When a Ga atom (bonded to 4 O; 2.93 Å from the defect) at an O vacancy holding two H (charge +2; as one H on metal and a hydroxyl; the missing O was bonded to 1 In, 1 Ga and 2 Zn; nearest metals Zn at 1.9 Å, Zn at 2.0 Å, Ga at 2.2 Å, In at 2.4 Å and Ga at 3.5 Å) in a-InGaZnO (In:Ga:Zn = 1:4:1) is calculated with LAK on r2SCAN geometries (remark: such values missed their lab check; a learned potential made the glass; the structure isn't a minimum in HSE06), the NQCC C_Q for Ga-71 is 19.1 MHz.

We ran HSE06 on r2SCAN geometries on a Ga atom (bonded to 4 O; 2.87 Å from the defect) at an O vacancy holding one H (charge -1; as H on metal; the missing O was bonded to 3 Ga; nearest metals Ga at 1.6 Å, Ga at 1.7 Å, Ga at 2.2 Å, Ga at 3.2 Å and Ga at 3.3 Å) in amorphous Ga-Zn-O with Ga:Zn = 5:1 (remark: such values missed their lab check; a learned potential made the glass; metals trap two of the electrons) and found that its NQCC C_Q for Ga-71 is 23.0 MHz.

When a Ga atom (bonded to 5 O; 2.86 Å from the defect) at an O vacancy holding one H (charge +1; as H on metal; the missing O was bonded to 3 Ga; nearest metals Ga at 1.9 Å, Ga at 1.9 Å, Ga at 2.6 Å, In at 3.2 Å and Ga at 3.3 Å) in amorphous In-Ga-O with In:Ga = 1:2 is calculated with HSE06 on r2SCAN geometries (remark: such values missed their lab check; a learned potential made the glass), the NQCC C_Q for Ga-71 is 16.4 MHz.

When a Ga atom (bonded to 4 O; 3.17 Å from the defect) at interstitial H (charge +1; as a hydroxyl; nearest metals Ga at 2.4 Å, Zn at 2.6 Å, Zn at 2.9 Å, Ga at 3.2 Å and Zn at 3.2 Å) in amorphous Ga-Zn-O with Ga:Zn = 1:1 is calculated with LAK on r2SCAN geometries (remark: such values missed their lab check; a learned potential made the glass; includes a lasting rearrangement of the glass), the NQCC C_Q for Ga-71 is -14.6 MHz.

We ran LAK on r2SCAN geometries on a Ga atom (bonded to 4 O; 3.81 Å from the defect) at an O vacancy holding one H (charge +1; as H on metal; the missing O was bonded to 2 Ga and 1 Zn; nearest metals Ga at 2.1 Å, Zn at 2.4 Å, Ga at 2.5 Å, Ga at 2.6 Å and Zn at 3.2 Å) in amorphous Ga-Zn-O with Ga:Zn = 2:1 (remark: such values missed their lab check; a learned potential made the glass) and found that its NQCC C_Q for Ga-71 is 28.3 MHz.

We ran r2SCAN with semicore states on a Ga atom (bonded to 5 O at 1.89 to 1.98 Å) in amorphous In-Ga-O with In:Ga = 1:5 (undefected host, quenched structure no. 7) (remark: such values missed their lab check; a learned potential made the glass) and found that its NQCC C_Q for Ga-71 is -18.2 MHz.

When a Ga atom (bonded to 4 O; 2.97 Å from the defect) at an O vacancy (charge 0; the missing O was bonded to 3 Ga; nearest metals Ga at 2.1 Å, Ga at 2.1 Å, Ga at 2.3 Å, Ga at 3.0 Å and Ga at 3.2 Å) in glassy Ga₂O₃ is calculated with HSE06 on r2SCAN geometries (remark: such values missed their lab check; a learned potential made the glass), the NQCC C_Q for Ga-71 is -9.9 MHz.

When a Ga atom (bonded to 4 O; 3.55 Å from the defect) at interstitial H (charge +1; as a hydroxyl; nearest metals Zn at 2.2 Å, Zn at 2.4 Å, In at 2.6 Å, Zn at 2.6 Å and Ga at 2.9 Å) in amorphous In-Ga-Zn oxide (In:Ga:Zn = 1:3:2) is calculated with LAK on r2SCAN geometries (remark: such values missed their lab check; a learned potential made the glass), the NQCC C_Q for Ga-71 is -13.6 MHz.